Computed values

* Mo2WS2Se4 (space group Cm, monoclinic), +2.4% strain along the [010] axis, no transverse cell relaxation: rVV10 ΔE vs. the undeformed cell 6.198 meV/atom, uniaxial stress (+ tensile, − compressive) 3.927 GPa
* ScSeF (space group P4/nmm, tetragonal): SCAN0 calculated Eg 2.35 eV
* elemental silicon (Si) (space group Ia-3, cubic), uniaxially strained by +3% along [001]: r²SCANh ΔE vs. the undeformed cell 9.261 meV/atom, uniaxial stress (+ tensile, − compressive) 5.558 GPa
* B5N3AsP (space group Amm2, orthorhombic): HSE06 calculated Eg 0.00 eV
* Co2Al3 (space group P-3m1, trigonal): optB88-vdW frequency of the lowest Γ-point optical mode (negative values denote imaginary frequencies) 192.9 cm⁻¹
* AlSc2F9 (space group P-3m1, trigonal), (0001) plane strained biaxially by -1.6%: DD-r²SCANH calculated lowest direct band-gap energy E_dir 13.58 eV
* NiLaCa2Sr (space group P4/mmm, tetragonal), (100) plane strained biaxially by -2.25%: vdW-DF-cx V/N 33.8 A^3/atom
* Al2In3P2Sb3 (space group R3m, rhombohedral): r2SCAN crystal density 4.745 g/cm^3, nearest-neighbor distance averaged over all atoms 2.607 Å, a-axis lattice constant 4.320 Å, c 53.63 Å, ⟨dNN⟩ (P site, 4-fold coordination) 2.545 Å
* CaSr2O3 (space group P-3m1, trigonal), +1% equibiaxial strain in (0001), other strain components zero: PBEsol frequency of the lowest Γ-point optical mode (negative values denote imaginary frequencies) 95.91 cm⁻¹
* ZnBeGe2Sb3P (space group P1, triclinic): PET-OMat-S (machine-learned potential) (remark: without LO-TO splitting) highest optical phonon frequency at Γ 525 cm⁻¹
* La2AsTe (space group R-3m), -0.5% biaxial strain in the (11-20) plane: PBEsol frequency of the lowest Γ-point optical mode (negative values denote imaginary frequencies) 102.2 cm⁻¹
* ScGaInP3 (space group P63mc, hexagonal): HSE12 calculated Eg 1.87 eV
* Sc2PBi (space group P63/mmc, hexagonal): LDA V/N 21.1 A^3/atom
* K3AgTe (space group P63/m): SOGGA (remark: doubtful) density of states N(E) averaged over approximately EF ± 0.2 eV 0.380 states/eV per atom
* Rb2ZnCl4 (space group I4/mmm), on the lattice of Rb2CdCl4: B3LYP calculated Eg 4.99 eV
* titanium(IV) telluride (TiTe2) (space group Fd-3m, cubic): PBEsol (remark: without LO-TO splitting) highest optical phonon frequency at Γ 255 cm⁻¹
* RaAg2Cl6 (space group Immm): PBEsol density of states N(E) averaged over approximately EF ± 0.2 eV 0.383 states/eV per atom, arithmetic mean of the Voigt and Reuss shear moduli 7.59 GPa, VRH-averaged elastic modulus E 21.24 GPa, Poisson's ratio from the Hill-averaged bulk and shear moduli 0.399, aggregate compressional wave velocity VP 3.135 km s⁻¹, speed of sound (shear waves, polycrystal) 1.286 km s⁻¹
* NiFe3Ti8 (space group P422, tetragonal): mBEEF density of states N(E) averaged over approximately EF ± 0.4 eV 1.078 states/eV per atom
* Pb3Sn3S2Se4 (space group C2, monoclinic), (010) plane strained biaxially by -0.5%: r2SCAN a-axis lattice constant 7.351 Å, cell length b 13.04 Å, c 7.348 Å, crystal density 6.793 g/cm^3, nearest-neighbor distance averaged over all atoms 2.861 Å, shortest bond length from S to its first coordination sphere 2.734 Å
* MoNbSi4 (space group C2/m, monoclinic), under an applied pressure of 4.5 GPa: PBEsol density of states N(E) averaged over approximately EF ± 0.2 eV 0.274 states/eV per atom
* BaSrSi (space group P42/mmc, tetragonal): PBEsol incompressibility 25 GPa
* PbCd3Se4 (space group R3m, rhombohedral): PBEsol harmonic mean of the directional hole effective masses 0.708 m_0
* AuK2Cs3Sb2 (space group R-3m, rhombohedral), (0001) plane strained biaxially by +2.4%: r2SCAN εzz (z normal to the (0001) plane) -0.514 %
* NiPtGeSi (space group Pmc21, orthorhombic): r2SCAN formation enthalpy -0.44 eV/atom